F atom elimination from GaFCl upon gas-phase electron capture to leave the GaCl⁻ anion | B2GP-PLYP-D3(BJ)//ωB97X-D3(BJ) (remark: not checked against measurements) | minimum energy thermochemically required for the reaction at 0 K 2.92 eV
dissociative electron attachment to gas-phase ZrF2(OH)2 producing ZrF2(OH)⁻ and OH | PBE0-D3(BJ)//ωB97X-D3(BJ) (remark: not checked against measurements) | minimum energy thermochemically required for the reaction at 0 K 4.69 eV
gas-phase dissociative ionization e⁻ + Al(OEt)2 → Al(OEt) + OEt⁺ (rearranged) + 2 e⁻ | r2SCAN-D4//ωB97X-D3(BJ) (remark: not checked against measurements) | minimum energy thermochemically required for the reaction at 0 K 9.21 eV
e⁻ + CF2ClCF2Cl → [CF2Cl]⁻ + CF2Cl (DEA, gas phase), parent molecule: 1,2-dichlorotetrafluoroethane | r2SCAN-D4//ωB97X-D3(BJ) (remark: not checked against measurements) | minimum energy thermochemically required for the reaction at 0 K 1.52 eV
electron-impact dissociative attachment of InH2(OH) gas forming InH(OH) and H⁻ | CCSD(T)//ωB97X-D3(BJ) (remark: not checked against measurements) | minimum energy thermochemically required for the reaction at 0 K 2.23 eV
gas-phase dissociative ionization e⁻ + SiH2(NHtBu) → SiH2 + NHtBu⁺ (rearranged) + 2 e⁻ | PBE0-D3(BJ)//ωB97X-D3(BJ) (remark: not checked against measurements) | minimum energy thermochemically required for the reaction at 0 K 8.28 eV
Cd(OH)⁺ + OH + 2e⁻ channel in electron ionization of gas-phase Cd(OH)2 | CCSD(T)//ωB97X-D3(BJ) (remark: not checked against measurements) | minimum energy thermochemically required for the reaction at 0 K 11.87 eV
H-atom loss on electron ionization of gaseous CH2FO (products: HCOF⁺ + H + 2 e⁻), parent molecule: fluoromethoxy radical | B2GP-PLYP-D3(BJ)//ωB97X-D3(BJ) (remark: not checked against measurements) | minimum energy thermochemically required for the reaction at 0 K 12.63 eV